We ran r2SCANh, of the electrons alone, at long wavelengths on monoclinic CuNbO₃ (space group C2/m) and found that its birefringence is 0.198 and its refractive index is 2.246.

When rutile (TiO₂) is calculated with HSE06, of the electrons alone, at long wavelengths, the birefringence is 0.216 and the refractive index is 2.452. Measurements on it find a size of the birefringence of 0.28 (rutile, single crystal, synthetic) and a refractive index of 2.616 (rutile, at 589 nm, lower of two principal indices).

When orthorhombic CdAlSbTe (space group Pmn2₁) is calculated with HSEsol, of the electrons alone, at long wavelengths, the birefringence is 0.035 and the refractive index is 2.927.

When Ca2GeO4 (space group Pnma) is calculated with HSE06, of the electrons alone, at long wavelengths, the birefringence is 0.046 and the refractive index is 1.692.

We ran r2SCAN, of the electrons alone, at long wavelengths on monoclinic In₂Si₂O₇ (space group P2₁/c) and found that its birefringence is 0.061 and its refractive index is 1.802.

We ran HSE06, of the electrons alone, at long wavelengths on Bi3In5S12 (space group P-1) and found that its birefringence is 0.223 and its refractive index is 2.885.

When orthorhombic BaCaTi₂O₆ (space group Amm2) is calculated with HSE06, of the electrons alone, at long wavelengths, the birefringence is 0.086 and the refractive index is 2.191.

We ran r2SCANh, of the electrons alone, at long wavelengths on tetragonal Mg₂ZrO₄ (space group P4₁22) and found that its birefringence is 0.003 and its refractive index is 1.823.